Simulation summary

## zinc-blende SiGe, Au(Si), ordered-alloy cell, N↑ − N↓ equivalent to 1 μB with defect charge 0 and 0 μB with defect charge -1
HISS results
remark: the spin is unsure; a lower electronic state was found; such values missed their lab check
energy released on relaxing charge state 0 from the equilibrium geometry of charge state -1 to its own: 0.14 eV
Huang–Rhys S of the final charge state 0 after a vertical transition at the geometry of charge state -1: 10
energy of the effective phonon mode at charge 0, 1D configuration coordinate for the 0/-1 transition: 14 meV
energy released on relaxing charge state -1 from the equilibrium geometry of charge state 0 to its own: 0.13 eV
Huang–Rhys S of the final charge state -1 after a vertical transition at the geometry of charge state 0: 9.9
energy of the effective phonon mode at charge -1, 1D configuration coordinate for the 0/-1 transition: 13 meV

## bixbyite In2O3 [No. 206], Te(O), total spin moment of 1 μB in the +5 charge state and 0 μB in the +4 charge state
HISS results
remark: one charge is never the lowest (negative U); it has rearranged away from the named sites; an unsure charge correction; the host also self-traps holes; such values missed their lab check
vertical hole photoionization energy of the defect in charge state +5: 2.03 eV

## Ca2Pt2Cd [No. 71]
DFT (r2SCAN) results
unit-cell parameter a: 4.4431 Å
b lattice parameter: 5.879 Å
c lattice constant: 8.5267 Å

## beta-Si3N4, vanadium on the Si site, charge -1, spin 1, about Cs symmetry, nucleus: V with 4 N at 1.88 to 1.94 Å, part of the defect and with the most spin
PBEsol on HSE06 geometries results
remark: transition-metal guests' couplings missed their lab check; the orbital term is left out, and may be large
isotropic part of the ⁵¹V A tensor: -84.0 MHz
vanadium-51 axial hyperfine parameter b (with A∥ = a + 2b): -20.7 MHz

## Ta2N [No. 162], one He atom captured by the N monovacancy, lowest-energy N site, He coordinated to 3 Ta
DFT (r2SCAN) results
Bader charge on He: -0.19 e
volume of the He atom's Bader basin: 3.7 Å³

## a Si dangling bond (backed by three N) with As in place of the Si near the interface of Si3N4 on the polar faces of GaN, 1.0 Å into the amorphous Si3N4 from interface 2, the N face, (000-1), of GaN against Si3N4
hybrid DFT (HSE06) results
remark: one site in one model; this method missed its lab check
isotropic N-14 hyperfine coupling constant of the atom with the largest spin density, charge state +1: 25.5 MHz

## corundum (Al2O3), nearest-neighbor Ge(Al)–Hf(Al) pair, charge +1, spin 1/2, about C3 symmetry, nucleus: Hf with 6 O at 2.03 to 2.06 Å, part of the defect, 2.78 Å from the atom with the most spin
DD-PBE0 on HSE06 geometries results
remark: this charge is never the stable one; the isotropic part lacks core polarization
isotropic component of the ¹⁷⁷Hf hyperfine tensor: -16.4 MHz
¹⁷⁷Hf anisotropic hyperfine parameter b (A∥ = a + 2b): 0.39 MHz

## WCl5 adsorbed on the bare (100) facet of Cu, not dissociated, surface concentration 0.99E14 cm-2
rev-vdW-DF2 results
shortest bond length between an W atom of the adsorbate and an Cu atom of the surface: 2.78 Å

## bare AlN(10-10) surface, C atom (in C2H5; bonded to 2 H and C, and to Al of the surface) of the adsorbed product of the step ZnEt2 → ZnEt* + Et*, 1.08 nm⁻² coverage
HSE06 ΔSCF on r2SCAN+rVV10 geometries results
remark: its lab check passed, but had no case like this; the product may have lower forms
EB(C 1s) (adsorbate-free surface E_vac = 0, calibrated to one experimental line): 288.34 eV

## α-cristobalite SiO2(101) slab bearing 4.9 single silanols (≡Si-OH) per square nanometer of surface, band of the Si-O stretch of OH bonded to Si (mixed with the motion of the slab's own bonds; the lower in wavenumber of 2 such; one mode per cell) at the reacting site after the step O-SiMe3* + ZrCl4 → O-ZrCl3* + SiMe3Cl (earlier: SiMe3(NMe2) binds at O-H and loses NMe2 as HNMe2), cell area 1.6 nm²
r2SCAN+rVV10 results
remark: not checked against measurements; the product may have lower forms
per-cell infrared absorption intensity for light polarized normal to the surface: 32 km/mol

## monoclinic ZrO2, nearest-neighbor Ge(Zr)–Ge(Zr) pair, most favourable atomic arrangement for each defect charge
DD-r2SCAN results
remark: not checked against measurements
trap level Et − Ev (0/-2): 4.27 eV
shift per unit pressure of the (0/-2) defect level measured from the valence band edge, ET − EV: 34 meV/GPa
shift per unit pressure of the (0/-2) trap depth measured from the conduction band edge, EC − ET: -32 meV/GPa

## vitreous GeO2, one H2 molecule, most favorable site in one cell, center to nearest glass atom 2.91 Å before insertion, shortest contact after insertion 2.69 Å for H–O
r2SCAN+rVV10 results
remark: not checked against measurements; a learned potential made the glass
binding energy of the dissolved species in the host (free gas as zero, negative if bound): -0.13 eV
ZPE correction to the solution energy: 0.07 eV

## In-Ga-Zn oxide (amorphous, 1:2:1 metal atomic ratio), O atom (bonded to 1 In, 2 Ga and 1 Zn; 2.84 Å from the defect) at an O vacancy holding one H (charge -1; as H on metal; the missing O was bonded to 1 In, 1 Ga and 1 Zn; nearest metals In at 1.6 Å, Zn at 1.9 Å, Ga at 2.1 Å, Ga at 3.1 Å and Ga at 3.3 Å)
HSE06 on r2SCAN geometries results
remark: such values missed their lab check; a learned potential made the glass; it may ionize in a larger cell; metals trap two of the electrons, and in HSE06 such forms are almost never as stable as charge +1; includes a lasting rearrangement of the glass
¹⁷O C_Q: 2.44 MHz

## hexagonal BN, nearest-neighbor Be(B)–N(B) pair, at the measured lattice, charge +1, atom: Be with 3 N at 1.52 to 1.62 Å, part of the defect
r2SCAN ΔSCF results
remark: such values missed their lab check, which had only other elements
ΔEB(Be 1s) relative to Be_B (q = -1): 2.78 eV

## single Cs atom on freestanding GaS monolayer with one S vacancy in the top S layer
RPBE on r2SCAN+rVV10 geometries results
remark: the same calculation in r2SCAN+rVV10 missed its lab check
binding energy at the most stable site, relative to the free atom (positive = bound): 1.88 eV
ΔETS for atom permeation, referenced to the gas-phase atom: 3.29 eV
energy of the most strongly bound site measured from the adatom state on the pristine sheet: -0.94 eV
saddle-point energy for permeation through the sheet, relative to an adatom on the pristine sheet: 4.23 eV

## single-layer α-In2Se3-structured GaInSe3 with atomic planes Se/Ga/Se/In/Se from the bottom up, reversed polarity (4-fold metal at top), cell clamped to the polar one (4-fold metal at bottom)
DFT (PBEsol) results
remark: not checked against measurements
ΔE_tot w.r.t. the polar polymorph: 352.50 meV per 5-atom cell
electrostatic potential difference (top vacuum minus bottom vacuum): 1.062 V

## reaction CH3CH2I* → CH2CH2I* + H* on Rh(111) precovered with 1.3 hfac per nm², 1.57 nm² cell, hfac: hexafluoroacetylacetonate
harmonic transition-state theory on rev-vdW-DF2 results
remark: this method missed its lab check on clean surfaces' barriers; any barrier to entering the layer is left out; further bonds break past the saddle
log10 of the reactive sticking coefficient at 300 °C, neglecting site blocking by the layer: 0.0

## dissociation of adsorbed Si2H6 into 2 adsorbed SiH3 on the Si-terminated Mo3Si(110) surface precovered with 8.9 Cl per nm², surface cell area 1.35 nm²
optB88-vdW//rev-vdW-DF2 results
remark: not checked against measurements; an adsorbed state may be short-lived; the layer rearranges into a higher form than its reference, and a lower one may exist
ΔEr (each adsorbed species calculated separately): 1.62 eV

## thermal ALD of Mo2N on Mo/N-terminated β-Mo2N(001) from Mo((CH3)3CN)2(N(CH3)2)2, then N2H4, doses: 10 Pa for 2 s then 100 Pa for 10 s, with 5 s purges
a mean-field microkinetic model on RPBE//rev-vdW-DF2 (worse than guessing on published processes) results
remark: this model missed its lab check; the model lacks some of a nitride's states, so a lack of growth may be false; the model has no sink for the precursor's carbon, so any that stays limits growth; saturation is unsure, as dense layers rebuild the surface; no growth of Mo2N; that may be false, as this functional puts deposition too far uphill
net growth per cycle (GPC) of Mo at 100 °C: 0.00 atoms/nm²
net growth per cycle (GPC) of N at 100 °C: 0.00 atoms/nm²
net growth per cycle (GPC) of Mo at 200 °C: 0.00 atoms/nm²
net growth per cycle (GPC) of N at 200 °C: 0.00 atoms/nm²
net growth per cycle (GPC) of Mo at 300 °C: 0.00 atoms/nm²
net growth per cycle (GPC) of N at 300 °C: 0.00 atoms/nm²

## the reaction RuCl4* → RuCl3* + Cl* on Al-terminated RuAl(100) precovered with 2.8 CH3CH(CH2)CH3 per nm², 1.07 nm² cell
optB88-vdW//rev-vdW-DF2 results
remark: the same calculation in rev-vdW-DF2 missed its lab check on clean surfaces' barriers; the layer rearranges into a higher form than its reference, and a lower one may exist
activation energy from the adsorbed reactant: 0.59 eV

## In-Ga-Zn oxide (amorphous, 1:3:2 metal atomic ratio), Ga atom (bonded to 4 O at 1.84 to 1.88 Å), quenched, defect-free, sample ID 8
DFT (r2SCAN) results
remark: such values missed their lab check; a learned potential made the glass
⁷¹Ga NMR quadrupolar coupling parameter C_Q: 18.4 MHz
quadrupolar asymmetry parameter ηQ: 0.48

## gaseous nBu, name: butyl radical
binary-encounter-Bethe (BEB) theory on G0W0 levels//ωB97X-D3(BJ) results
remark: not checked against measurements
electron-impact ionization rate constant (Maxwellian EEDF, Te = 2 eV): 2.8e-16 m³/s
electron-impact ionization rate constant (Maxwellian EEDF, Te = 3 eV): 2.2e-15 m³/s
electron-impact ionization rate constant (Maxwellian EEDF, Te = 5 eV): 1.5e-14 m³/s
electron-impact ionization rate constant (Maxwellian EEDF, Te = 10 eV): 8e-14 m³/s

## Si(100)-(2×1), with one H on each dimer atom, reaction Si-H* + Sn(iPr)(NMe2)3 → Si-Sn(iPr)(NMe2)2* + HNMe2 (ligand exchange on a hydrogen-ended surface), 1.18 nm² cell
HSE06-D3(BJ)//r2SCAN+rVV10 with a ωB97M-V cluster correction results
remark: not checked against measurements; includes a rearrangement after desorption
overall activation energy (maximum energy increase from any state to any later state, including desorption): 0.60 eV

## HfZrO4 [No. 7], nearest-neighbor W(Hf)–H(i) pair, polar orthorhombic phase, Hf and Zr in alternate (001) planes, charge -2, spin 1/2, about C1 symmetry, nucleus: W with 1 H at 1.71 Å, 6 O at 2.06 to 2.29 Å and 1 Zr at 2.91 Å, part of the defect and with the most spin
PBEsol on HSE06 geometries results
remark: transition-metal guests' couplings missed their lab check; the orbital term is left out, and may be large; the isotropic part lacks core polarization
b(¹⁸³W) (hyperfine tensor with A∥ = a + 2b): 24.2 MHz